amorphous Si3N4 with 4.3 NH2 and 4.3 NH per nm², dicarbonyl(cyclopentadienyl)cobalt adsorbed, 1.16 nm² cell, gas at 10 Pa / transition-state theory on rev-vdW-DF2//r2SCAN+rVV10 (remark: not checked against measurements; one patch of a glass that a learned potential made; the slab has a lower form) / log10 of the equilibrium fractional coverage by the intact molecule, ignoring reactions (250 °C) -7.7
amorphous SiO₂ with a surface F density of 4.1 nm⁻², aniline adsorbed, surface cell area 1.45 nm², p = 10 Pa / transition-state theory on optB88-vdW//r2SCAN+rVV10 (remark: not checked against measurements; one patch of a glass that a learned potential made; the slab has a lower form) / log10 of the equilibrium fractional coverage by the intact molecule, ignoring reactions (250 °C) -5.2